Crystal, Space group, Case, Method, Calculated energy band gap [eV], experiment
C₄H₅N₃O₂, P1, under uniaxial strain of +1% in the [010] direction, HSE06+D3, 3.37, -
AgCuHgGeTe₄, I4̄, under uniaxial strain of -0.8% in the [110] direction, HSE06, 0.23, -
ZrTaSnSe₆, Cm, -, HSE06, 0.00, -
CoTi₃Cu₄, P4mm, applied [110]–[001] shear of +3.6%, PBEsol, 0.00, -
Ti₃STe₅, P3m1, cell parameters taken from Hf₃STe₅, rev-vdW-DF2, 0.00, -
CuO, P4₂/mmc, -, r²SCAN, 0.00, -
Cr4InTe8, F-43m, spins up-up-down-down, PBEsol, 0.00, -
chalcopyrite MgSiP₂, I4̄2d, under uniaxial strain of +1% in the [100] direction, rSCAN, 1.57, "unstrained MgSiP2 (chalcopyrite, I-42d): band gap 2.03 eV (298 K, pseudodirect, E perpendicular to c, photoconductivity)"